Ag2Hf (space group P4/nmm), at 7.5 GPa
functional: r2SCAN
change in volume: -5.776 %